First-principles data

formula	space group	functional	calculated band gap [eV]
Sn2RuRhBa	#129	HSE06	0.00